Simulation summary

OsTiGe (Ima2, orthorhombic), structure optimized with r2SCAN, axes chosen so that b > a > c | r2SCAN with spin–orbit coupling + Boltzmann transport with a constant mean free path (remark: the same calculation in r2SCAN missed its lab check; the mean Hall coefficient's sign depends on the scattering that is assumed; so anisotropic that a polycrystal's value can lie far from the mean) | 295 K ordinary Hall coeff. (low field, B along a, − for electrons, + for holes) -3.58 ×10⁻¹⁰ m³/C | weak-field ordinary Hall coefficient at 295 K with the magnetic field along the b axis 7.32 ×10⁻¹⁰ m³/C | low-field ordinary Hall coefficient R_H at 295 K for B ∥ c -8.62 ×10⁻¹⁰ m³/C | orientationally averaged weak-field ordinary Hall coefficient at 295 K -1.63 ×10⁻¹⁰ m³/C
the gas-phase dissociation Rh(iPr-amd)(CO)2 → Rh(CO)2 + iPr-amd, iPr-amd: N,N'-diisopropylacetamidinato | ωB97M-V//ωB97X-D3(BJ) (remark: not checked against measurements) | energy required to break the bond at T = 0 K 3.95 eV
Ru_3 on clean rutile TiO₂(110), most stable flat-lying geometry | r2SCAN+rVV10 (remark: depends on the slab's thickness) | minimum Ru–Ru distance within the cluster 2.25 Å | distance to the nearest surface O atom 1.95 Å | overall charge state of the cluster from Bader charge analysis 0.87 e | Hirshfeld net spin population N↑ − N↓ of the cluster 3.8 μB | adhesion energy relative to the free cluster frozen in its supported geometry (positive = bound) 5.41 eV
rutile TiO₂, (001)-oriented film at 25% of the full misfit strain on WO₂, I4̄ symmetry, axes of the ideal rutile cell, a ≤ b | PBEsol (remark: not checked against measurements) | a-axis length 4.667 Å | b-axis length 4.667 Å | unit cell parameter c 2.915 Å | cell volume per formula unit 31.75 Å3
GaN, interstitial O, lowest-energy configuration for each charge state | HSE06 (remark: the same atoms are lower as another defect; not checked against measurements) | defect relaxation volume in charge state +1 at E_F = E_VBM 12.4 Å3 | relaxation volume in charge state +1 with the Fermi level at the conduction band minimum 18.5 Å3 | linear strain dependence of the formation energy under in-plane biaxial tension on (001), defect charge +1, Fermi level pinned at the valence band edge -270 meV/% | rate of change of the formation energy with uniaxial-stress tensile strain along [100], q = +1, Fermi energy at the valence band edge, lowest value over orientations -116 meV/% | upper limit over orientations of the formation energy vs. tensile strain slope, uniaxial stress along [100], charge +1, Fermi energy at the valence band edge -43 meV/%
interstitial N in a heterostructure of amorphous HfO₂ between TiN(111) electrodes carrying 5.2 extra O per square nanometre, 1.6 Å from the outermost atomic plane of the electrode at interface 1, 8.6×10¹³ cm⁻² | r2SCAN (remark: one site in one model; the defect moves or rebonds away from this site; includes a wider rearrangement of the stack; not checked against measurements) | defect formation energy at the electrode Fermi level, referenced to N₂ molecules -3.82 eV
O interstitial in amorphous In-Ga-O (In:Ga = 1:1), site forming a peroxide in charge state 0, one O bonded to Ga (1.91 Å) and In (2.34 Å), the other to two In (2.13 and 2.28 Å) | DD-PBE0 (remark: a learned potential made the glass; not checked against measurements, and a related check on crystals missed; a single hole may be bound too weakly; one site in one model; includes a lasting rearrangement of the glass) | effective electron correlation energy (U) -0.52 eV
hydroxylated (101) surface of α-cristobalite SiO₂, 4.9 OH nm⁻², all single silanols, reaction Mg-O-H* + Hf(NMe2)4 → Mg-O-Hf(NMe2)3* + HNMe2 (next cycle's ligand exchange; following O-H* + MgCp2 → O-Mg(C5H5)* + CpH and then O-Mg(C5H5)* + H2O → O-Mg(OH)* + CpH; the grafted Mg is bonded to two O and one OH of the surface), slab model with a 1.63 nm² lateral cell | r2SCAN+rVV10 (remark: this method missed its lab check on barriers; a barrierless path may exist; a lower path may exist; other bonds change too; the reference surface relaxed to a lower form) | energy barrier measured from the adsorbed state 0.73 eV
the gas-phase dissociative ionization e⁻ + TiHF2 → TiF2⁺ + H + 2 e⁻ | r2SCAN-D4//ωB97X-D3(BJ) (remark: not checked against measurements) | thermodynamic energy threshold E_thr at 0 K 10.63 eV
wurtzite AlN(0001) capacitor with short-circuited Al(001) electrodes, 8 cation layers thick, fcc Al strained to match the film, abrupt interfaces, single domain | RPBE on r2SCAN+rVV10 geometries (remark: not checked against measurements; an electrode reconstructed) | out-of-plane electric field E_film (negative if opposed to the polarization P) 0.2 MV/cm
clean (110) facet of W, reaction CH3O3S* → CH3O2S* + O* at a full inhibitor layer of methanesulfonic acid (bound by MeSO3H → CH3SO3* + ½ H2; 6.1 per nm²), 1.48 nm² of surface per supercell | transition-state theory on rev-vdW-DF2//r2SCAN+rVV10 (remark: r2SCAN+rVV10 missed its lab check on layers' densities and losses; faster ways of decomposing weren't searched; the products may lie far above their lowest places) | log₁₀ of the net reaction rate per surface site (s⁻¹) at 150 °C, side reactions ignored 0.1 | log₁₀ of the net reaction rate per surface site (s⁻¹) at 250 °C, side reactions ignored 2.7 | log₁₀ of the net reaction rate per surface site (s⁻¹) at 350 °C, side reactions ignored 4.5 | log₁₀ of the net reaction rate per surface site (s⁻¹) at 450 °C, side reactions ignored 5.7
gaseous SnMe2(tBu)⁺, singlet, cation of: (tert-butyl)dimethyltin | ωB97X-D3(BJ) | zero-point energy 5.270 eV
SOCl₂/hydroxylated m-HfO₂(1̄11), OH density 2.3 nm⁻² terminal and 2.3 nm⁻² bridging, coverage 0.76 per nm², reacted: split into SOCl (on Hf and O) and Cl (on Hf), 1 S-Cl bond opened | ωB97M-V//r2SCAN+rVV10 (remark: not checked against measurements; other products may be lower) | E_ads for reactive adsorption from the gas phase (negative if exothermic) -2.72 eV
adlayer of iPr-amd on Al/Co-terminated CoAl(110), 1.6 nm² cell, iPr-amd: N,N'-diisopropylacetamidinate | RPBE//rev-vdW-DF2 (remark: not checked against measurements; the program warned about an electronic state) | mean formation energy per adsorbate at 0.6 per nm², referenced to CH₄(g), NH₃(g) and H₂(g) 8.87 eV
WSi₂ (I4/mmm, tetragonal), freestanding (101) thin film (t = 1.19 nm), [11̄1̄] transport at 300 K, 12 atomic layers, two Si-terminated surfaces with an as-cut outer Si–W interlayer distance of 0.99 Å | PBEsol + non-self-consistent spin-orbit coupling on rescaled r2SCAN geometries (remark: not checked against measurements) | Sharvin conductance per width G_Sh/W at a Fermi-level offset of -0.2 eV 7.33 G₀/nm | Sharvin conductance per width G_Sh/W at a Fermi-level offset of -0.1 eV 6.73 G₀/nm | Sharvin conductance per width G_Sh/W at a Fermi-level offset of +0.1 eV 5.41 G₀/nm | Sharvin conductance per width G_Sh/W at a Fermi-level offset of +0.2 eV 4.69 G₀/nm
H₂* + Br* → HBr* + H* on Mo(110) (3.6 Br/nm² precoverage), slab area 1.12 × 10⁻¹⁴ cm² per cell | r2SCAN+rVV10//rev-vdW-DF2 (remark: the same calculation in rev-vdW-DF2 missed its lab check on clean surfaces' barriers; no saddle was found on the path) | E_max(proposed path) − ΣE(separately adsorbed reactants) 1.99 eV | proposed-path peak energy vs. separately adsorbed products 0.59 eV
InGaZnO₄ in the amorphous state, O atom (neighbours Ga at 1.95 Å (which has 5 O), Zn at 2.06 Å (4 O), In at 2.12 Å (5 O), In at 2.29 Å (5 O); 1.58 Å from the defect) at an O vacancy (charge +2; the missing O was bonded to 1 In, 1 Ga and 2 Zn; nearest metals Ga at 2.0 Å, Zn at 2.1 Å, Zn at 2.2 Å, In at 2.4 Å and Ga at 3.5 Å) | LAK on r2SCAN geometries (remark: such values missed their lab check; a learned potential made the glass) | ¹⁷O C_Q -2.84 MHz | asymmetry η_Q of the quadrupole coupling tensor 0.56
LaAl₂ (Fd3̄m, cubic), Al interstitial | r2SCAN + transition-state theory with r2SCAN vibrations (remark: this method missed its lab check on diffusion in compounds; the barrier is too low for transition-state theory) | log10 of the defect diffusion coefficient in cm²/s at 300 °C -4.0
lone molybdenum atom on a free-standing one-layer InSe membrane with one missing Se atom in the top face | HSE06+rVV10 on r2SCAN+rVV10 geometries (remark: the same calculation in r2SCAN+rVV10 missed its lab check; the highest hop lies on one face, not in the crossing) | ΔE_TS for atom permeation, referenced to the gas-phase atom -1.45 eV | energy of the penetration transition state referenced to the adatom on the pristine sheet -0.47 eV
one tungsten atom on free-standing graphene with a single carbon vacancy whose 3 rim atoms are replaced by nitrogen | rev-vdW-DF2 on r2SCAN+rVV10 geometries (remark: not checked against measurements; a trap on the path costs more to leave; leaving the opening costs more) | penetration barrier through the sheet from the landing site 2.22 eV
amorphous Ga-Zn-O with Ga:Zn = 1:1, O atom (bonded to 1 Ga and 3 Zn; 2.60 Å from the defect) at an O vacancy holding one H (charge -1; as H on metal; the missing O was bonded to 3 Ga; nearest metals Ga at 1.8 Å, Ga at 1.9 Å, Ga at 2.3 Å, Zn at 3.1 Å and Zn at 3.2 Å) | r2SCAN (remark: not checked against measurements; a learned potential made the glass; metals trap two of the electrons, and in HSE06 such forms are almost never as stable as charge +1; without the cell's charged background, about 0.2 eV higher per unit of positive charge; with the core hole its sign may differ) | ΔE_B(O 1s, initial state) with respect to the pristine-film O average 0.17 eV | O 1s binding energy shift in the initial-state approximation, relative to the same atom without the defect -0.22 eV
gas-phase RhOF fragmenting into RhO and atomic fluorine | r2SCAN-D4//ωB97X-D3(BJ) (remark: not checked against measurements) | energy required to break the bond at T = 0 K 4.15 eV
surface reaction AlH(CH₃)₂F(ads) + TiF₃(ads) → Ti(CH₃)F₃(ads) + AlH(CH₃)F(ads) on Al-terminated Al₃Ti(110) | RPBE//rev-vdW-DF2 | barrier height from the separately adsorbed reactants 0.76 eV
hydroxylated rutile SnO2(110), with 4.7 terminal OH and 4.7 bridging OH per nm², after adsorbing 4.7 HF per nm², periodic surface cell, 1.29 nm² in area | r2SCAN+rVV10 (remark: sensitive to the slab's thickness) | mean atoms-in-molecules (AIM) charge by Bader partitioning for added H with O coordination number 1 0.61 e | ⟨d(H–O)⟩ for added H bonded to 1 O 0.967 Å
Ir adatom on free-standing O-doped 1H-MoS₂ monolayer (one upper-face S replaced by O) | RPBE on r2SCAN+rVV10 geometries (remark: the same calculation in r2SCAN+rVV10 missed its lab check; a lower state that displaces an atom of the sheet isn't counted) | depth of the deepest binding site below the free-atom energy (positive if bound) 2.47 eV | lowest-energy-site energy with respect to an adatom on the pristine monolayer -0.02 eV
[VOCl₂(H₂O)₃]⁺(aq), distorted coordination octahedron, total spin 0 | ωB97M-V/SMD//B3LYP-D4 with no outer waters | IAO charge on V 1.31 e | mean IAO partial charge on the Cl ligands -0.32 e | mean IAO charge of the aqua ligands 0.20 e | IAO charge on the oxo ligand -0.27 e | most positive H atomic charge (IAO) 0.457 e
2×1-reconstructed Si(100) with both atoms of each dimer terminated by one H apiece, reaction Si-H* + HfCp2Me2 → Si-Me* + HfH(C5H5)2Me (HfCp2Me2 = bis(cyclopentadienyl)dimethylhafnium), 1.18 nm² of surface per supercell | rev-vdW-DF2//r2SCAN+rVV10 (remark: r2SCAN+rVV10 missed its lab check on barriers) | reaction barrier from the adsorbed state 1.04 eV | apparent barrier (transition state vs. separated reactants) 0.53 eV
single Zn_Si defect 3.0 Å beneath the Si-terminated NiSi₂(111) surface | BEEF-vdW on rescaled rev-vdW-DF2 geometries (remark: the same calculation in rev-vdW-DF2 missed its lab check on pure metals) | Zn_Si defect formation energy with chemical potentials from solid Zn and solid Si -0.27 eV | solute segregation energy (zero at the corresponding site 4.6 Å deep, negative where this site is more stable) 0.02 eV
amorphous MoO3 with 4.1 OH per nm² (a model of molybdenum's native oxide), reaction O-H* + MoO2Cl2 → O-MoO2Cl* + HCl at a full inhibitor layer of (dimethylamino)trimethylsilane (bound by SiMe3(NMe2) + H* → SiC3H9* + C2H7N; 2.7 per nm²), 1.46 nm² cell | optB88-vdW//r2SCAN+rVV10 (remark: not checked against measurements; a surface atom is drawn up, over an unknown barrier; from a constrained structure, not a true saddle; one patch of a glass that a learned potential made; the products lie above the transition state) | apparent barrier (transition state vs. separated reactants) -0.18 eV | change in transition-state energy due to the inhibitor (inhibited − uninhibited, most favorable site on each) -0.18 eV
gaseous SnCl2(OMe)⁺, singlet, cation of: dichloro(methoxo)tin | ωB97X-D3(BJ) | shortest center-to-ligand Sn-Cl distance 2.214 Å | longest Sn(center)–Cl(ligand) distance 2.226 Å | Sn–O interatomic distance 1.874 Å | Cl–Sn–Cl valence angle 122 degrees | narrowest Cl–Sn–O angle 118 degrees | max. bond angle Cl-Sn-O 120 degrees
an isolated pair of neutral V and As atoms, lowest electronic state found, head-on collision, by centre-of-mass energy | scalar-relativistic r2SCAN (remark: not checked against measurements) | minimum approach distance at an energy of 300 eV 0.772 Å | minimum approach distance at an energy of 1000 eV 0.537 Å | minimum approach distance at an energy of 3000 eV 0.3776 Å
α-quartz GeO₂ (P3₁21, trigonal), S atom occupying an O lattice site, charge 0, atom: Ge with 3 O at 1.75 to 1.76 Å and 1 S at 2.17 Å, 2.2 Å from the defect | r2SCAN ΔSCF (remark: such values missed their lab check) | Ge 2p core-level shift relative to the perfect crystal -0.15 eV | Ge 2p BE shift due to initial-state effects, relative to the perfect lattice 0.15 eV | final-state contribution to the Ge 2p core-level shift relative to the perfect crystal -0.30 eV